Calculated properties

methylated amorphous SiO2 (a model of SiOCH), with 2.8 Si-CH3 and 1.4 OH per nm², reaction [C4H11O3Si]* + Ru(tmm)(CO)3 → [C4H11O3Si]Ru(tmm)(CO)2* + CO (Ru(tmm)(CO)3 = tricarbonyl(trimethylenemethane)ruthenium) at a full inhibitor layer of butyltrihydroxysilane (bound by Si(nBu)(OH)3 → SiC4H11O3* + H*; 2.8 per nm²), less one molecule per cell,, 1.45 nm² cell, gas at 10 Pa | transition-state theory on HSE06-D3(BJ)//r2SCAN+rVV10 (remark: not checked against measurements; one patch of a glass that a learned potential made; the slab may have a lower form; with estimated vibrations) | lg(k$_{des}$/s⁻¹) for gaseous product desorption, T = 250 °C 12.9
a-Si$_{3}$N$_{4}$ with an areal density of 4.3 per nm² for NH$_{2}$ and 4.3 per nm² for NH, reaction [C6H4N3]* + MoO2Cl2 → Cl* + [C6H4N3]MoO2Cl at a full inhibitor layer of benzotriazole (bound by benzotriazole + NH2* → C6H4N3* + NH3; 3.4 per nm²), less one molecule per cell,, 1.16 nm² periodic slab, gas held at 10 Pa | transition-state theory on HSE06-D3(BJ)//r2SCAN+rVV10 (remark: not checked against measurements; its edge-sharing tetrahedra may be unusually reactive; one patch of a glass that a learned potential made; the slab has a lower form; with estimated vibrations) | lg(k$_{des}$/s⁻¹) for gaseous product desorption, T = 400 °C 12.7